* a-InGaZnO (In:Ga:Zn = 1:3:2), Ga atom (bonded to 5 O; to 4 O without the defect; 3.20 Å from the defect) at an O vacancy (charge +2; the missing O was bonded to 1 In and 2 Ga; nearest metals Ga at 2.3 Å, In at 2.3 Å, Ga at 2.8 Å, Ga at 3.2 Å and Ga at 3.2 Å): LAK on r2SCAN geometries (remark: such values missed their lab check; a learned potential made the glass) nuclear quadrupole coupling constant C_Q of ⁷¹Ga -8.9 MHz
* a free-standing (110) film of 6 cation layers cut from tetragonal (P42/nmc) HfO2, indexed on a 3.6 × 3.6 × 5.2 Å cell, with 1 × (O replaced by NH) on each face per 26 Å² cell: r2SCAN on r2SCAN+rVV10 geometries (remark: not checked against measurements; the film left that phase as it relaxed, and what it became depends on the search) slab excess energy over the bulk crystal and isolated NH3 and H2O at 0 K, divided by the combined area of both faces 2.064 J/m², relative energy (references: monoclinic P21/c bulk, free NH3 and free H2O, 0 K) 705.7 meV per cation
* gas-phase dissociative ionization e⁻ + Fe(C4H6)(CO)2 → Fe(CO)2 + 1,3-C4H6⁺ + 2 e⁻, ligand: butadiene: PBE0-D3(BJ)//ωB97X-D3(BJ) (remark: not checked against measurements; a ground state's spin is unsure) 0 K thermochemical threshold energy 10.73 eV
* (111) facet of CdF2, reaction Cd* + F* + CH4(g) → Cd(CH3)* + HF(g) at a top Cd atom (originally bonded to 7 F), surface area of 1.50 nm² per cell: r2SCAN+rVV10 (remark: not checked against measurements; a state may be metastable) ligand uptake energy (negative = exothermic) 2.14 eV
* rutile GeO2, Ge-site Sn (Sn_Ge): r2SCAN with HSE06 band edges single stable charge state of the dopant 0.00 e
* O-site N dopant in amorphous InGaZnO (In/Ga/Zn = 2/1/2), O site originally coordinated by two Ga at 1.78 and 1.91 Å and one In at 2.15 Å: DD-PBE0 (remark: a learned potential made the glass; not checked against measurements, and a related check on crystals missed; a single hole may be bound too weakly; one site in one model) charge-state transition level (+/0) under the CBM 0.83 eV, charge-state transition level (0/-) under the CBM 0.70 eV, charge-state transition level (+/0) referenced to the VBM 2.38 eV, charge-state transition level (0/-) referenced to the VBM 2.52 eV
* the gas-phase dissociation HNEtMe → NEtMe + H, parent molecule: ethylmethylamine: ωB97M-V//ωB97X-D3(BJ) (remark: not checked against measurements) 0 K bond dissociation energy 3.91 eV
* gas-phase reaction Ir(EtCp)(chd) → Ir(cyclo[C(CH2)CHCHCHCH])(chd) + CH3, chd: 1,3-cyclohexadiene: CCSD(T)//PBE0-D3(BJ) (remark: not checked against measurements) Δ_rH(298 K) 338.2 kJ/mol
* amorphous SiO2 with 4.1 OH/nm², reaction benzotriazole → C6H4N3* + H* (by N-H scission, opening one of the surface's Si-O bonds), A = 1.45 nm² per cell: optB88-vdW//r2SCAN+rVV10 (remark: not checked against measurements; one patch of a glass that a learned potential made; the slab has a lower form) adsorbed-product state energy with respect to the isolated reactants -0.62 eV
* molecule of O2 occupying an interstice of an amorphous InGaZnO4 network quenched at 3 kelvin per picosecond, void-adjacent site average, E_F = E_CBM, vs. O2(g): DFT-HSE06 (remark: a learned potential made the glass; not checked against measurements, and a related check on crystals missed; without dispersion) energy required to form the defect in charge state 0 1.15 eV, energy required to form the defect in charge state -1 0.49 eV, energy required to form the defect in charge state -2 0.06 eV
* hydroxylated β-Ga2O3(010) (5.8 terminal OH/nm², 5.8 bridging OH/nm²), C atom (in C6H6N; bonded to N and 2 C) of the adsorbed product of the step OH* + aniline → NHPh* + H2O, adsorption density 0.73 nm⁻²: r2SCAN+rVV10 (remark: the product may have lower forms) interatomic distance between bonded C and N atoms 1.38 Å, carbon–carbon bond length 1.41 Å, perpendicular height above the outermost heavy atom of the adsorbate-free substrate 0.8 Å
* non-crystalline Ga-Zn oxide of metal composition Ga:Zn = 2:1, Ga atom (neighbours O at 1.81, 1.83, 1.86 and 1.96 Å; nearest metal Zn at 2.74 Å; 4.65 Å from the defect) at an O vacancy (charge +1; the missing O was bonded to 3 Ga; nearest metals Ga at 1.8 Å, Ga at 1.9 Å, Ga at 2.7 Å, Ga at 3.4 Å and Zn at 3.4 Å): LAK on r2SCAN geometries (remark: a learned potential made the glass; this form is never the stable one in HSE06) s contribution to the local spin moment in the PAW sphere 0.005 electrons, p-orbital spin population in the atom's PAW sphere 0.005 electrons, on-site d spin population (PAW sphere) 0.000 electrons